Task: estimate the PBE+D3(BJ) result for NbVW2S4Se4 (space group P-6m2).
Answer: net spin moment 0.06 μB per atom

Q: What does PBE give for PtRhCo2 intermetallic (space group R-3m)?
A: The formation energy from the elements is 0.02 eV atom⁻¹.